Calculated properties

| compound | space group | case | method | remark | result |
|---|---|---|---|---|---|
| pristine Ti(0001) | - | surface Ti atom (bonded to H and 10 Ti; 0.2 Å below the adsorbate-free surface's top heavy atom) beside reacted acetylacetone (enol) (split into C5H7O (on Ti), O (on Ti) and H (on Ti)), surface coverage 0.84 nm⁻² | PBEsol ΔSCF on r2SCAN+rVV10 geometries | its lab check passed, but had no case like this; other products may be lower | core-level Ti 2p3/2 binding energy (from the Fermi level, calibrated to one measured line) 453.54 eV; core-level Ti 2p3/2 binding-energy shift (relative to the substrate's own line) -0.20 eV |
| bare Al(111) | - | ordered monolayer of the amine C18H39N (R-NH2 → RNH2*, R = octadecyl), 4.84 molecules per nm², 1 per cell | BEEF-vdW on rev-vdW-DF2 geometries | not checked against measurements; a thicker slab binds a little more weakly | reaction energy per molecule (from the uncoated surface and the gas, negative if favourable) -1.40 eV |
| cubic BAs | F-43m | Bi_{B} center, net spin moment: 0 μB for charge +2, 1 μB for charge +1 | HISS | - | mass-weighted displacement ΔQ between the charge states (+2/+1) 0.82 amu^½ Å; largest displacement of an atom between the charge states (+2/+1) 0.05 Å |
| interstitial O near the interface of Al2O3 on Si(001) | - | 0.5 Å into the amorphous Al2O3 from interface 2, the lower (001) face of Si against Al2O3, bonded to 2 Si at charge 0, bonded to 3 Al at charge -2 | TASK | one site in one model; shallow levels aren't counted; includes a wider rearrangement of the stack; the defect moves or rebonds away from this site; its depth differs with its charge | stable charge with the Fermi level at the VBM of Si 0.00 e; stable charge with the Fermi level at the CBM of Si -2 e |
| zinc-blende GaAs | - | Ni_{Ga} center, neutral defect with 3 unpaired electrons | r2SCAN meta-GGA | - | on-site force constant of Ni (softest direction) 8.9 eV/Å²; on-site force constant of Ni (intermediate direction) 9.1 eV/Å²; on-site force constant of Ni (stiffest direction) 9.1 eV/Å² |
| aqueous conversion of [Au(SO4)2(H2O)2]⁻ (square planar, singlet, ligand bound by 2 sulfuryl O) to [Au(HSO4)(SO4)(OH)(H2O)]⁻ (square planar, singlet, ligand bound by 2 sulfuryl O, protonated at sulfuryl O) | - | balanced by liquid water; ligand, in any protonation state: sulfate | r2SCAN-D4/SMD//B3LYP-D4 with no outer waters | not checked against measurements | standard Gibbs energy change at 25 °C 3.9 kJ/mol |
| Pd | Fm-3m | I migration by the interstitial mechanism, at the highest saddle for diffusion in three dimensions, I next to 8 Pd, host Pd displaced off the lattice sites | r2SCAN meta-GGA | run without spin, though r2SCAN would give the crystal moments | shortest I-Pd distance 2.33 Å; distance of I from the nearest ideal Pd site (a vacated one) 0.88 Å |
| a single Pb adatom on monolayer 1T-ZrS2 | - | - | DFT (PBEsol) | the same calculation in r2SCAN+rVV10 missed its lab check on metal adatoms | adsorption energy from the free atom (negative if bound) -2.968 eV |
| a-In–Ga–Zn–O with cation ratio In:Ga:Zn = 10:1:1 | - | O atom (bonded to 3 In; 3.49 Å from the defect) at an O vacancy (charge +2; the missing O was bonded to 4 In; nearest metals In at 2.2 Å, In at 2.4 Å, In at 2.7 Å, In at 2.8 Å and In at 3.5 Å) | r2SCAN meta-GGA | such values missed their lab check; a learned potential made the glass | quadrupole coupling C_Q of ¹⁷O 5.40 MHz; field-gradient asymmetry η 0.05 |
| thermal ALD of NiSi on Ni/Si-terminated NiSi(010) (axes b < a < c) from NiCp2, then SiCl4, then H2 | - | doses: 10 Pa for 2 s then 100 Pa for 10 s then 100 Pa for 10 s, with 5 s purges | a mean-field microkinetic model on optB88-vdW//rev-vdW-DF2 (worse than guessing on published processes) | this model missed its lab check; growth from the precursor alone may be false; the model has no sink for the precursor's carbon, so any that stays limits growth; saturation is unsure, as dense layers rebuild the surface; self-limited growth, off the film's composition; not yet steady | net Ni growth per cycle (400 °C) 2.9 atoms/nm²; net Si growth per cycle (400 °C) 0.39 atoms/nm² |
| Mo(CO)6(ads) → Mo(CO)5(ads) + CO(ads) on Mo(321) | - | - | harmonic transition-state theory on optB88-vdW//rev-vdW-DF2 | the same calculation in rev-vdW-DF2 missed its lab check on barriers | log10 of the forward rate constant in s⁻¹ (200 °C) 12.4; log10 of the forward rate constant in s⁻¹ (300 °C) 12.4; log10 of the forward rate constant in s⁻¹ (400 °C) 12.5; log10 of the backward rate constant in s⁻¹ (300 °C, per site at unit coverages) 3.5 |
| beta-Ga2O3 | C2/m | C_{O}–Cl_{O} pair, charge 0, spin 1/2, on the O site with 3 Ga at a mean 1.91 Å and the O site with 4 Ga at a mean 2.01 Å, about Cs symmetry, nucleus: C with 4 Ga at 1.91 to 2.19 Å, part of the defect and with the most spin | DD-PBE0 on HSE06 geometries | this charge is never the stable one | isotropic ¹³C hyperfine coupling a 43.5 MHz; axial ¹³C hyperfine coupling b (A∥ = a + 2b) 58.9 MHz; net spin on the atom (in its Voronoi cell) 0.671 electrons |
| silicon (001) (clean, 2x1 reconstruction) | - | gain peak (mostly the Ge-H stretch of GeH bonded to three Si) in the infrared difference spectrum (after less before, reacting groups only, field normal to the surface, 20 cm-1 line width) of the step H2O(g) → OH* + H* (at neighbouring atoms of two dimers in one row (bare Ge and bare Ge)), in-plane cell area of 2.4 nm² | r2SCAN+rVV10 | not checked against measurements; the product may have lower forms | infrared intensity gained (per cell, as that of one line of the same height) 17 km/mol |
| TiF3-OSi(OH)3 + HF2⁻ reaction in water (Ti–O bond breaking, Ti silicate cluster model) | - | microsolvated by 3 extra waters, 1 mol/L etchant, metal binds the entering ligand first | ωB97M-V/C-PCM//B3LYP-D4 | this method missed its lab check; in ωB97M-V/SMD it lies below a neighboring minimum, so is no barrier from that side; includes the metal's uptake of water; the metal may hold too few waters; forms with a further bridge, which can be much lower, were left out | Gibbs energy of the third transition state relative to the separated reactants (H transfer, 25 °C) -98.9 kJ/mol |
| non-crystalline SiOCN with 11 atom % H (represented by Si40O40N18C10H14) | - | reaction Si-C + HBr → Si-Br + H-C of one molecule with one Si-C bond, one representative site, d(Si–C) = 1.84 Å, attacked Si bound to 1 O + 3 C, leaving C to 2 H + 2 Si, ∠Si–C–X = 105°, 109°, 114° | r2SCAN on r2SCAN+rVV10 geometries | barely checked against measurements; the glass is a bond-switching model; probably about 0.2 eV too low, to judge by coupled cluster on molecules; the highest of 2 saddles; a higher saddle may lie on the way | transition-state energy (relative to the free gas and the empty glass) 2.79 eV; activation barrier (from the molecule's lowest state beside the bond) 3.07 eV |
| originally bare monoclinic HfO2(-111) on which O has been replaced by 2 F at 3.1 per nm² | - | recoil ejection of HfF from the surface, HfF (bridging ligands included) kicked normal to and out of the surface, 4 Hf-O, 2 Hf-F and 1 F-Hf bonds to the surface, Hf lying 1.78 Å below the top atom, 1.31 nm² lateral cell, 0 K | r2SCAN meta-GGA | - | mean length of its Hf-O bonds to the surface (before the kick) 2.08 Å; mean length of its Hf-F bonds to the surface (before the kick) 2.27 Å; length of its F-Hf bond to the surface (before the kick) 2.15 Å; Hf-F bond length within the group (before the kick) 2.10 Å; total Bader charge of the group (before the kick) 1.96 e; Bader charge of the kicked Hf (before the kick) 2.70 e |